Calculated properties

When the reaction O-Ti(OEt)3* + H2O → O-Ti(OH)(OEt)2* + EtOH (co-reactant's ligand exchange; following O-H* + Ti(OEt)4 → O-Ti(OEt)3* + EtOH; the grafted Ti is bonded to one O of the surface) on α-cristobalite SiO₂(101) surface with 4.9 single silanol groups/nm² (calculated in a cell of 1.63 square nanometers) is calculated with HSE06-D3(BJ)//r2SCAN+rVV10 with a CCSD(T) cluster correction (remark: r2SCAN+rVV10 missed its lab check on barriers), the reaction barrier with respect to the adsorbed initial state is 0.44 eV, the ΔE‡ relative to separated reactants is -0.24 eV, the reverse activation barrier E_a,r with respect to the adsorbed products is 0.35 eV and the overall E_a (max. rise from any state to a later state, incl. desorption) is 1.06 eV.